Simulation summary

* SiGe (#95), +2.4% uniaxial strain along [001], other dimensions held: TASK calculated smallest valence-to-conduction band gap at the same k-point 0.957 eV
* Sc3AlN4 (#221), -2.25% uniaxial strain along [001], other dimensions held: HSE06 calculated smallest valence-to-conduction band gap at the same k-point 1.331 eV, E_strained − E_unstrained 7.951 meV per atom, uniaxial stress (tension positive) -10.76 GPa
* CsNaPdH2 (#107), -0.75% biaxial strain in the (001) plane: r²SCAN+D3(BJ)-ATM calculated smallest valence-to-conduction band gap at the same k-point 1.139 eV
* Ag2ScGaSe2Te2 (#5): LDA calculated smallest valence-to-conduction band gap at the same k-point 1.189 eV
* Mg2Cd3STe4 (#160): rMS-RPBEl calculated smallest valence-to-conduction band gap at the same k-point 1.241 eV
* Sc2GaN3 (#47), on the lattice of Sc2InN3: r2SCAN calculated smallest valence-to-conduction band gap at the same k-point 0.958 eV
* GaAl3P2As2 (#25): HSE06 calculated smallest valence-to-conduction band gap at the same k-point 2.122 eV
* Ba2TiPbO6 (#38): LDA calculated smallest valence-to-conduction band gap at the same k-point 1.345 eV